Calculations on the (100) face of Sr-Hg-In compound SrHg2In2 (I4/mmm) (9.1 Å film) with SCAN+rVV10 (remark: doubtful) yield a density of states within about 0.2 eV of the Fermi energy of 0.499 states/eV per atom.
With r2SCAN+rVV10, we obtain for Fe_Co (7-fold site) in tantalum cobalt antimonide Ta4Co5Sb5 (I-4) (1 in 10) a theoretical largest energy gap near the Fermi level of 0.705 eV and a theoretical occupied-unoccupied gap of 0.705 eV.
Calculations on C substituting for N (site 1 of 4) in Y3Sc5N8 (C2/m) (1 in 16) with r2SCAN+D3(BJ)+SOC yield an energy of substitution of 4.27 eV.
With HSEsol, we obtain for Cd_Ga (site 7 of 7) in Ti-Ga compound Ti5Ga11 (P4mm) (9.09% Cd) a density of states within about 0.4 eV of the Fermi energy of 0.298 states/eV per atom.
Calculations on the (100) face of La-Sc-Ti-Ir compound LaScTiIr2 (I-4m2) (6.4 Å film) with r2SCAN yield a work function φ of 3.50 eV.
Calculations on a sheet of Hf2TaSe6 (R-3) (4 layers) with vdW-DF-C09 yield a density of states within about 0.2 eV of the Fermi energy of 0.427 states/eV per atom.
With HISS, we obtain for the (10-10) face of scandium cobalt silicide Sc2Co3Si (P63/mmc) (8.6 Å film) a theoretical energy band gap of 0.00 eV.
Calculations on the sodium samarium selenide NaSmSe2 (R-3m) with PBEsol+U+SOC yield a max. atomic spin moment ms of 4.940 μB and a maximum absolute local orbital moment of 2.828 μB.
With WC, we obtain for the (101) surface of LiLuS2 (I41/amd) (9.5 Å film) (remark: doubtful: it includes the strain energy of another functional's geometry) a surface formation energy of 0.55 J m-2.
Calculations on neutral V_La in lanthanum palladium gallium nitride LaPdGaN (P4/nmm) (32-atom cell) with TM yield a density of states within about 0.4 eV of the Fermi energy of 0.324 states/eV per atom.
Calculations on neutral V_As (site 1 of 3) in Al5In2P4As3 (R3m) (42-atom cell) with HSE06 yield a theoretical occupied-unoccupied gap of 0.000 eV and a max. atomic spin moment ms of 0.115 μB.
With vdW-DF2, we obtain for Cu_Si in epsilon-cobalt monosilicide (1 in 16) (remark: doubtful: it includes the strain energy of another functional's geometry) an energy of substitution of 0.80 eV.
Calculations on neutral Cd_Zr in cadmium hexafluorozirconate (Fm-3m) (32-atom cell, from the pure elements) with SevenNet-0 (machine-learned potential) yield a formation energy of 12.99 eV.
Calculations on Si_Ti in tin titanium oxide Sn2TiO4 (P42/mbc) (1 in 4) with BLYP (remark: doubtful: it includes the strain energy of another functional's geometry) yield an energy of substitution of 2.72 eV.
Calculations on a 2D form of cobalt iodide CoI3 (R-3) (1 layer) with HSE06 yield an electron affinity (EA) of 4.17 eV.
Calculations on a neutral Ca-on-Pd antisite in Ca2RhPdN (P4/mmm) (40-atom cell, from the pure elements) with r2SCAN yield a formation energy of 0.78 eV.
Calculations on the (11-20) face of Co-Ni compound CoNi5 (P-6m2) (4.9 Å film) with MEAM (force field) yield a surface formation energy of 1.99 J m-2.
With PBEsol, we obtain for Cr substituting for V in Ca3VN3 (Cmcm) (1 in 4) a net spin magnetic moment per cell of 1 μB and a max. atomic spin moment ms of 0.559 μB.
With r2SCAN, we obtain for a (100) slab of La-Ir-Al compound LaIr2Al2 (about 8 Å thick (on the ordered crystal's own axes), with Cd for the outermost Al) a density of states within about 0.2 eV of the Fermi energy of 0.455 states/eV per atom.
With HSE12s, we obtain for ordered Sr0.5Ca1.5Ge (110) (Pmc21) (8.5 Å film) an IP of 2.56 eV.
With PBEsol, we obtain for neutral Sr_In (5-fold site) in Sr-In-Ga compound Sr3In7Ga4 (P-1) (28-atom cell, from the pure elements) (remark: doubtful: a reported test of magnetic order or of stability may not show what is said of it) a formation energy of 0.43 eV.
Calculations on I_Te (site 3 of 4) in Zn3Hg2SeTe4 (Cm) (1 in 12) with HSE06 (remark: doubtful: it includes the strain energy of another functional's geometry) yield an energy of substitution of 1.06 eV.
Calculations on F_O (3-fold site) in ZnNiGeO4 (Cmcm) (4.17% F) with PBEsol+DMFT (remark: not the ground state) yield a max. long-lived d moment (PM state) of 1.906 μB and a max. d-shell μ_inst of 1.932 μB.
With MACE-MPA-0 (machine-learned potential), we obtain for Mg2Zn4S5Se (P1) a bulk modulus of 62 GPa.
With PBEsol, we obtain for Nb6SnS8 (P-3) a lattice constant a of 9.474 Å and a lattice parameter c of 3.355 Å.
Calculations on the scandium rhodium arsenide ScRh6As4 (P-6m2) with HSE06 yield a density of states within about 0.4 eV of the Fermi energy of 0.388 states/eV per atom.
Calculations on Cd_Ag (12-fold site) in Ag-Cu compound Ag3Cu4 (I4/mmm) (1 in 15) with HSE06 yield an energy of substitution of -0.28 eV.
Calculations on the (11-20) face of Ni-Ag-Al compound NiAgAl3 (R3m) (4.2 Å film) with r2SCAN (remark: doubtful: the cells may differ in a second way, such as a distortion that only some of them made, so their differences needn't come from the stated change) yield a mean NN distance of 2.471 Å.
With PBEsol, we obtain for Ni substituting for Al (next to 2 Al and 10 Pt) in Pt5Al3 (Pbam) (1 in 12) (remark: doubtful: the average over energy may be far from the value at the Fermi level itself, and can even change the other way) a density of states within about 0.4 eV of the Fermi energy of 0.366 states/eV per atom.
With PBEsol, we obtain for the (110) surface of Y4AgZn (P4/mmm) (5.0 Å film) a surface formation energy of 1.03 J m-2.
Calculations on neutral V_Pd (site 3 of 3) in Ca-Rh-Pd compound Ca4RhPd3 (P4/mmm) (32-atom cell) with SG4 yield a density of states within about 0.4 eV of the Fermi energy of 0.409 states/eV per atom.
With HSE06, we obtain for Re_Hf in tetragonal strontium hafnium oxide (I4/mcm) (1 in 8) (remark: doubtful: two programs disagree under PBEsol) a max. atomic spin moment ms of 1.740 μB.